Simulation summary

Sc impurity replacing Hf at the 180° DW on (010) in the polar o-phase (Pca2_1) of Hf0.5Zr0.5O2, Pbca-type DW (tetragonal-mode reversal, no polar-layer shift), alternating (001) cation planes, charge state -1, defect site (0, 0, 0) of the nonpolar parent, 53 Å² of DW per defect by r2SCAN+rVV10 -> distance from Sc to its nearest bonded neighbour at the lowest-energy domain-wall site 2.07 angstrom, q_Bader(Sc) at the most stable domain-wall site 2.13 e, shortest bond distance around Sc in the more stable domain 2.06 angstrom, AIM charge of Sc (Bader partitioning) in the domain of lowest energy 2.13 e
two Sc atoms substituting for Al, paired, at the 180° domain wall on (21-30) in wurtzite AlN, IDB* wall with one kink per 2.5 unit cells, moving by kink propagation, q = 0, defect sites (0.333, 0.667, 0) and (-0.333, 0.333, 0.5) in the non-polar parent cell, wall area per defect 82 Å² by r2SCAN+rVV10 -> distance from Sc to its nearest bonded neighbour at the lowest-energy domain-wall site 2.01 angstrom, q_Bader(Sc) at the most stable domain-wall site 1.88 e, shortest bond distance around Sc in the more stable domain 2.03 angstrom, AIM charge of Sc (Bader partitioning) in the domain of lowest energy 1.88 e
Sc in place of Hf at the 180° domain wall on (010) in polar orthorhombic (Pca21) HfO2, with the tetragonal pattern kept and the polar layers in register, charge -1, defect at (0, 0, 0) of the non-polar parent's cell, one defect per 53 Å² of wall by r2SCAN+rVV10 -> distance from Sc to its nearest bonded neighbour at the lowest-energy domain-wall site 2.05 angstrom, q_Bader(Sc) at the most stable domain-wall site 2.13 e, shortest bond distance around Sc in the more stable domain 2.05 angstrom, AIM charge of Sc (Bader partitioning) in the domain of lowest energy 2.13 e
Sc_Al–O_N pair at the 180° (11-20) domain wall in wurtzite AlN, armchair inversion domain boundary, charge state +1, defect pair at (0.333, 0.667, 0) and (0.333, 0.667, -0.5) in the nonpolar parent cell, wall area 107 Å² per pair by r2SCAN+rVV10 -> distance from Sc to its nearest bonded neighbour at the lowest-energy domain-wall site 1.99 angstrom, q_Bader(Sc) at the most stable domain-wall site 1.90 e, distance from O to its nearest bonded neighbour at the lowest-energy domain-wall site 1.88 angstrom, q_Bader(O) at the most stable domain-wall site -1.74 e, shortest bond distance around Sc in the more stable domain 2.01 angstrom, AIM charge of Sc (Bader partitioning) in the domain of lowest energy 1.90 e